First-principles data

Task: estimate the PET-MAD-S 1.6 (machine-learned potential) result for the (010) facet of Pt1 Sr2 Zn1 [Amm2] (t_film = 8.9 Å).
Answer: E_surf 0.7 J/m2

Task: estimate the BEEF-vdW result for the (100) facet of Mg1 Pd5 Zn2 [I4/mmm] (t_film = 8.2 Å) (remark: doubtful: it includes the strain energy of another functional's geometry).
Answer: E_surf 1.3 J/m2

Q: What does DFT-HSE06 give for the (100) facet of Al1 La1 Pt1 Si2 [I4mm] (t_film = 10.9 Å) (remark: doubtful: it includes the strain energy of another functional's geometry)?
A: The E_surf is 1.1 J/m2.

Task: estimate the DFT-PBEsol result for the (110) facet of Ca1 Sc4 Zn5 [P4/mmm] (t_film = 4.7 Å).
Answer: E_surf 1.3 J/m2